DFT results

Al(hfac)Cl adsorbed on Al/Cu-terminated η2-CuAl(001) (axes b < c < a) (hfac: hexafluoroacetylacetonate) was studied in rev-vdW-DF2 (remark: this method missed its lab check), where its energy of formation with respect to Al(s), HCl(g), H2O(g), CH4(g), HF(g) and H2(g) equals 4.16 eV.
Within optB88-vdW//rev-vdW-DF2, atomic Co adsorbed on Al/Co-terminated CoAl(110) precovered with 6.6 Cl per nm² (simulation cell of 0.91 nm² in the surface plane) (remark: the same calculation in rev-vdW-DF2 missed its lab check on clean surfaces) is found to have an E_form relative to bulk Co of 0.84 eV.
Within r2SCAN, Si on C's site near the interface of nitrided SiO2 on the polar faces of 4H-SiC (3.1 Å into the 4H-SiC from interface 2, the C face, (000-1), of 4H-SiC against nitrided SiO2, at a site bonded to 4 Si, Fermi level at the VBM of 4H-SiC, against Si and graphite) (remark: one site in one model; not converged with the cell's size; not checked against measurements) is found to have a ΔHf (q = +1) of 3.14 eV.
a near-interface oxygen interstitial in a-Al2O3/ML-MoS2 (2.1 Å into the amorphous Al2O3 from interface 1, bonded to 1 Al + 1 O at charge +2, bonded to 2 Al + 1 H at charge -2, Fermi level at the VBM of monolayer MoS2, against O2 molecules) was studied in r2SCAN+rVV10 (remark: one site in one model; the defect moves or rebonds away from this site; not checked against measurements), where its ΔHf (q = -1) equals 2.10 eV and its ΔHf (q = -2) equals 2.47 eV.
F_O in amorphous In-Ga-Zn-O (In:Ga:Zn = 2:2:1) (O site, d(In–O) = 2.05, 2.13, 2.16 Å in the defect-free cell, EF = E_CBM, chemical potentials from ½F2 and ½O2) was studied in HSE06 (remark: a learned potential made the glass; not checked against measurements; one site in one model; includes a lasting rearrangement of the glass), where its charged-state formation energy (q = -1) equals -0.35 eV.
Ni(tmeda)(C2H5)Cl adsorbed on Ni(111) (tmeda: tetramethylethylenediamine) was studied in rev-vdW-DF2 (remark: this method missed its lab check; some starts fell apart, so it may be short-lived), where its formation energy (reference states: Ni(s), CH4(g), NH3(g), HCl(g), H2(g)) equals 4.97 eV.
Within HSE06, oxygen interstitial close to the amorphous HfO2/amorphous In3GaZn2O8 interface (1.0 Å into the amorphous HfO2 from interface 1, bonded to 2 Hf + 1 O + 1 Zn at charge +2, bonded to 1 Hf + 1 In + 1 Zn at charge -2, Fermi level at the VBM of amorphous In3GaZn2O8, against O2 molecules) (remark: one site in one model; includes a wider rearrangement of the stack; the defect moves or rebonds away from this site; not converged with the cell's size; not checked against measurements) is found to have a ΔHf (q = +2) of -0.63 eV.
Within HSE06, a near-interface Si vacancy in HfSiO4/Si(001) (8.6 Å into the Si from interface 1, upper (001) face of Si against HfSiO4, site bonded to 4 Si, EF at the Si VBM, vs. Si) (remark: one site in one model; the defect moves or rebonds away from this site; not converged with the cell's size; not checked against measurements) is found to have a ΔHf (q = -1) of 4.74 eV.
Within HISS, an O vacancy near the interface of SiO2 on Si(110) (5.1 Å into the amorphous SiO2 from interface 1, at a site bonded to 2 Si, Fermi level at the VBM of Si, against O2 molecules) (remark: one site in one model; not checked against measurements) is found to have a ΔHf (q = 0) of 5.88 eV.
Within rev-vdW-DF2, Ir(cyclo[CH2CH2CHCHCH2CHCHCH])(MeCp) adsorbed on Ir(100) (remark: this method missed its lab check; an adsorbate's ring lies on the surface, and has nearly left its metal; close to its periodic image, so may depend on the cell's size) is found to have a formation energy w.r.t. Ir(s) + CH4(g) + H2(g) of 10.35 eV.
Within r2SCAN+rVV10//rev-vdW-DF2, SiH3* on Ni/Si-terminated NiSi(111) bearing 1.9 pre-adsorbed N,N′-dimethylacetamidinate (Me-amd) ligands per nm² (1.54 nm² cell, Me-amd: N,N'-dimethylacetamidinate) (remark: the same calculation in rev-vdW-DF2 missed its lab check on clean surfaces; the layer rearranges into a higher form than its reference, and a lower one may exist; the search may have missed a lower arrangement of the layer) is found to have a formation energy with SiH4(g) and H2(g) as reference states of -0.63 eV.
Within HSE06, oxygen interstitial close to the amorphous HfO2/amorphous In2O3 interface (0.0 Å into the amorphous HfO2 from interface 1, bonded to 1 Hf + 2 O at charge +2, bonded to 2 Hf + 1 In at charge -2, Fermi level at the VBM of amorphous In2O3, against O2 molecules) (remark: one site in one model; not converged with the cell's size; not checked against measurements) is found to have a ΔHf (q = +2) of -1.14 eV and a ΔHf (q = -1) of 3.14 eV.